DFT results

Within r2SCAN with half a core hole, an O atom (neighbours Ga at 1.87 Å (which has 4 O), Ga at 1.87 Å (4 O), Zn at 1.97 Å (4 O); 2.53 Å from the defect) at an O vacancy (charge 0; the missing O was bonded to 2 Ga and 1 Zn; nearest metals Ga at 1.4 Å, Ga at 1.6 Å, Zn at 2.3 Å, Ga at 2.8 Å and Ga at 3.2 Å) in amorphous Ga-Zn oxide (Ga:Zn = 5:1) (1 eV broadening, energy scale calibrated to ZnO's measured peak) (remark: such values missed their lab check; a learned potential made the glass) is found to have an O K-edge absorption threshold (taken at a cross-section of 0.25 Mb) of 533.01 eV, an O K-edge XAS centroid (528–548 eV) of 539.00 eV, a position of the 1st of 3 absorption peaks at the O K edge of 535.6 eV, an E_peak (O K-edge XAS, 2nd of 3 peaks) of 541.7 eV and an energy of the 3rd of 3 peaks in the O K-edge XAS spectrum of 546.1 eV.
A C atom (in CO; bonded to O, and to 2 Si of the surface) of reacted CO (inserted into a surface Si-Si bond) on bare Si(111), with adatoms and rest atoms (2×2) (coverage 0.65 per nm²) was studied in PBEsol ΔSCF on r2SCAN+rVV10 geometries (remark: the real surface's full reconstruction is left out; other products may be lower; less sure, as electrons probably drifted into a level that the hole pulls down), where its binding energy Eb of the carbon 1s level with respect to the vacuum level of the surface without adsorbates (calibrated to one measured line) equals 290.46 eV.
N_O point defect close to the interface of amorphous Al2O3 on amorphous InGaZnO4 (1.8 Å into the amorphous InGaZnO4 from interface 2, at a site bonded to 2 In + 2 Zn) was studied in HISS (remark: one site in one model; includes a wider rearrangement of the stack; not converged with the cell's size; an unsure charge correction; the same calculation in HSE06 missed its lab check), where its E(+5/+4) − EV, with EV of amorphous InGaZnO4 equals 2.18 eV.
(Si2O)≡Si• + S near the interface of HfO2/SiO2 on Si(001) (0.5 Å into the Si from interface 4, the lower (001) face of Si against SiO2) was studied in HSE06 hybrid DFT (remark: one site in one model; the passivant also bonds to other atoms; its rebonding leaves an atom further out short of a bond), where its net spin moment of the cell at charge 0 equals 1 μ_B, its nearest-neighbor distance of the S atom, to Si, charge state 0 equals 2.147 Å, its intrinsic atomic orbital charge, S atom, q = 0 equals -0.42 e and its largest Hirshfeld atomic magnetic moment, on Si, in charge state 0 equals 0.50 μ_B.
Within r2SCAN on HSE06 geometries, Al on Si's site next to interstitial H in HfSiO4 [I41/amd] (charge +1, spin 1/2, about C1 symmetry, nucleus: O with 1 Si at 1.64 Å and 2 Hf at 2.17 to 2.31 Å, 2.77 Å from the atom with the most spin) is found to have a ¹⁷O CQ of -2.18 MHz and a local spin population from Voronoi analysis of 0.033 electrons.
Within HSE06 on r2SCAN+rVV10 geometries, the antipolar Pbca phase of HfO2 with Ca and Nb substituted on 3.12% and 6.25% of the cation sites, respectively (stress-free, one quasi-random Hf29Nb2CaO64 cell) (remark: not checked against measurements) is found to have a total energy relative to the ferroelectric orthorhombic phase (Pca21) of -13.3 meV per formula unit.
A Ga atom (neighbours O at 1.88, 1.92, 1.97 and 2.05 Å; H at 1.63 Å; nearest metal Zn at 2.97 Å; 1.63 Å from the defect) at an O vacancy with one H 4.1 Å away (charge -1; as H on metal; the missing O was bonded to 2 Ga and 1 Zn; the metals nearest to the vacant site are In at 2.0 Å, In at 2.1 Å, In at 2.4 Å, Ga at 2.8 Å and Ga at 3.5 Å) in amorphous InGaZnO4 was studied in LAK on r2SCAN geometries (remark: such values missed their lab check; a learned potential made the glass; it may ionize in a larger cell; metals trap two of the electrons, and in HSE06 such forms are almost never as stable as charge +1), where its C_Q (e²qQ/h) of ⁷¹Ga equals -25.9 MHz and its asymmetry parameter of the nuclear quadrupole interaction equals 0.30.
rupture of the B-O bond in the BSG cluster model B(OH)F-OSi(OH)3 by HF with H3PO4 (aq) (3 further explicit waters, etchant at 1 mol/L, its parts already together, a second alternative to the lowest path found, associative path) was studied in ωB97M-V/SMD//B3LYP-D4 (remark: this method missed its lab check), where its overall free-energy barrier ΔG‡ (25 °C, largest climb from the reactants or any earlier minimum) equals 49.4 kJ mol⁻¹.
An O atom (bonded to 3 In; to 4 In and 1 Zn without the defect; 1.53 Å from the defect) at interstitial H (charge -1; as a hydroxyl; nearest metals Zn at 2.2 Å, In at 2.4 Å, In at 2.5 Å, In at 2.7 Å and In at 3.1 Å) in amorphous In-Zn mixed oxide with a molar In-to-Zn ratio of 5:1 was studied in HSE06 on r2SCAN geometries (remark: such values missed their lab check; a learned potential made the glass; the structure isn't a minimum in HSE06; it may ionize in a larger cell; metals trap two of the electrons, and in HSE06 such forms are almost never as stable as charge +1; includes a lasting rearrangement of the glass), where its nuclear quadrupole coupling constant C_Q of ¹⁷O equals -1.47 MHz.
Within r2SCAN+rVV10, a capacitor at V = 0 (film: wurtzite Al0.67Sc0.33N (0001), both electrodes: TiN (111) with Ti termination) (8 cation planes thick, ordered alloy with zigzag chains of the rarer cation, rock-salt TiN strained to fit the film, abrupt single-domain model, with 1 N removed and 1 O added for each outermost cation at its top interface, polarized toward the top interface, at the interface that the polarization points away from) (remark: not checked against measurements; the electrode is strained by up to 5.6%) is found to have a 2D density of Sc(film)···Ti(electrode) close contacts of 14.5 per nm², a shortest Sc(film)–Ti(electrode) distance of 2.68 Å and an interatomic distance averaged over Sc(film)···Ti(electrode) contacts of 3.17 Å.
Within r2SCAN-D4/SMD//B3LYP-D4, the aqueous oxidation of the Si-Si bond of SiH2(NH2)-SiH3 (a cluster model of silicon-rich nitride) by peracetic acid (3 further explicit waters, etchant at 1 mol/L, multistep oxidation) (remark: this method missed its lab check; no saddle was found, so a constrained structure stands in for it) is found to have a Gibbs energy of activation Δ‡G for TS1 measured from the isolated reactants (formation of the Si-O bond, 25 °C) of 17.1 kJ mol⁻¹.
An O atom (neighbours In at 2.07 Å (which has 5 O), In at 2.12 Å (5 O), In at 2.18 Å (6 O), In at 2.22 Å (6 O)) in amorphous indium gallium zinc oxide with an atomic ratio of In:Ga:Zn = 10:1:1 (defect-free, quenched sample 6) was studied in LAK ΔSCF on r2SCAN geometries (remark: not checked against measurements; a learned potential made the glass), where its O 1s binding energy relative to the average for oxygen in the defect-free film equals 0.12 eV.